According to r2SCAN+rVV10, C<sub>12</sub>H<sub>10</sub>ClF<sub>3</sub>O<sub>3</sub> in P-1, #2 has a formation energy from the elements of -0.46 eV per atom. According to DFT-r2SCAN, RhGa<sub>2</sub> in Pnma, #62 has a formation energy from the elements of -0.58 eV per atom. At the DFT-r2SCAN level, MgGa<sub>4</sub> in Imma, #74 shows a formation energy from the elements of 0.00 eV per atom. At the DFT-r2SCAN level, LaMgPtGe<sub>2</sub> in I-4m2, #119 shows a formation energy from the elements of -0.89 eV per atom. According to DFT-r2SCAN, Sr<sub>2</sub>MgAu<sub>3</sub>Zn<sub>4</sub> in P-4m2, #115 has a formation energy from the elements of -0.49 eV per atom. According to DFT-r2SCAN, CaCm2H8 in Immm has a formation energy from the elements of -0.62 eV per atom. According to r2SCAN+rVV10, CePtCl<sub>6</sub> in C2/m, #12 has a formation energy from the elements of -1.58 eV per atom. According to r2SCAN+U, CaMg2VF8 in Cmmm has a formation energy from the elements of -3.69 eV per atom.